Crystal & Space group & System & measured & Functional & Bulk modulus B [GPa] \\
\hline
Nb$_{2}$CoCu & #6 & - & - & PET-OMat-S (machine-learned potential) & 181 \\
ZrSe$_{2}$ & #164 & - & - & PBE+D3(BJ) & 35 \\
B$_{2}$AsSb & #115 & - & - & MACE-MPA-0 (machine-learned potential) & 129 \\
Cu$_{2}$GaAlO$_{4}$ & #164 & - & - & MACE-MPA-0 (machine-learned potential) & 151 \\
2H-SiC & #186 & initial structure: wurtzite & SiC (β (cubic), F-43m): bulk modulus = 224 GPa & GGA-PBEsol & 224 \\
Mg$_{2}$AsI & #160 & - & - & PET-OMat-S+D3(BJ) (machine-learned potential) & 26 \\
Nb$_{2}$Al$_{3}$Co$_{3}$ & #115 & - & - & MACE-MPA-0 (machine-learned potential) & 150 \\
Ga$_{3}$P$_{2}$Sb & #156 & - & - & GGA-PBEsol & 69 \\
NaCu$_{3}$S$_{2}$ & #12 & - & - & PET-MAD-S 1.6 (machine-learned potential) & 49 \\
KSn$_{2}$PCl$_{6}$ & #123 & - & - & PET-OMAD-S (machine-learned potential) & 25 \\
YScInN$_{3}$ & #156 & - & - & r²SCAN & 186 \\
ScAl3O6 & R32 & R32 order with 50% unlike pairs & - & rigid-ion Morse (force field) & 254 \\
Ag$_{3}$Cu$_{3}$Sn$_{2}$ & #6 & - & - & PET-OMat-S (machine-learned potential) & 83 \\
BaPbZr$_{2}$O$_{6}$ & #123 & - & - & GGA-PBE & 153 \\
ordered Ta$_{0.5}$Nb$_{0.5}$Ni$_{3}$ & #25 & - & - & SevenNet-l3i5 (machine-learned potential) & 206 \\
RuGe & #221 & - & - & r²SCAN & 233 \\